First-principles data

compound, space group, theory, volume [Å³/atom]
orthorhombic BaCdOS, "Cmcm, #63", r2SCAN, 21.8
tetragonal CuMgS2, "P-4m2, #115", PBE, 20.6